At the PBEsol level, an α-In2Se3-type monolayer of Ga2Se3 at the transition state of uniform reversal with its dipole opposite to the polar form's (the polar form is taken with its fourfold metal below and sixfold above, in an applied vertical field D/ε0, positive upward, atoms held fixed) (remark: not checked against measurements) shows a relative energy with respect to the polar structure at -2 V/nm of 99.72 meV per 5-atom cell, a relative energy with respect to the polar structure at -1 V/nm of 90.72 meV per 5-atom cell, a relative energy with respect to the polar structure at -0.4 V/nm of 85.30 meV per 5-atom cell, a relative energy with respect to the polar structure at 0 V/nm of 81.69 meV per 5-atom cell, a relative energy with respect to the polar structure at 0.4 V/nm of 78.06 meV per 5-atom cell and a relative energy with respect to the polar structure at 1 V/nm of 72.62 meV per 5-atom cell.